Formula & Symmetry & Case & Functional & Remark & Result \\
\hline
single silver adatom at a close-packed step of Ir(100) & - & - & transition-state theory on PBEsol with r²SCAN+rVV10's prefactor & the same calculation in r2SCAN+rVV10 missed its lab check on barriers & k$_{terrace}$ per path for hopping (T = 25 °C) 2500 s⁻¹; k$_{terrace}$ per path for hopping (T = 100 °C) 160000 s⁻¹; k$_{terrace}$ per path for hopping (T = 250 °C) 1.8e+07 s⁻¹; k$_{terrace}$ per path for hopping (T = 400 °C) 2.4e+08 s⁻¹ \\
cubic ordered Ga$_{0.875}$Al$_{0.125}$As & F$\bar{4}$3m & Cu-for-Al substitution, ordered phase of the alloy & HSE & - & distance between Cu and its nearest neighbor As in the 0 charge state 2.36 Å; distance of the Cu atom from the lattice site, charge 0 0.01 Å; distance between Cu and its nearest neighbor As in the -1 charge state 2.37 Å; distance of the Cu atom from the lattice site, charge -1 0.03 Å; distance between Cu and its nearest neighbor As in the -2 charge state 2.36 Å; distance of the Cu atom from the lattice site, charge -2 0.01 Å \\